Calculated properties

## tetragonal Mg₃Cu₄Al (space group P4/mmm), with the lattice vectors of Mg₃Rh₄Al
GGA-PBEsol results
basal-plane ρe-ph at 300 K: 5.378 μΩ-cm
phonon-induced electrical resistivity in the c direction at 300 K: 6.668 μΩ-cm
total EPC strength λ: 0.295
electron mean free path at 300 K: 18.31 nm